crystal	symmetry	theory	remark	minimum wavelength for anomalous GVD in a waveguide [nm]
Hf4TiSn3O16	Immm	MPB, on r2SCAN with the gap of HSE06	-	590
Lu3Mg2AlTi2O12	I41/acd	MPB, on r2SCAN with the gap of HSE06	-	578
zinc-blende InP	-	MPB, on r2SCAN with the gap of HSE06	-	943
LiGeB6	Cmce	MPB, on r2SCAN with the gap of HSE06	-	618
2H-WS2	-	r2SCAN+D4 with the gap of HSE06	the shortest wavelength that was tried	860
SrSn2O5	Cmcm	MPB, on r2SCAN with the gap of HSE06	-	625
diamond (C)	-	MPB, on r2SCAN+rVV10 with the gap of HSE06	-	375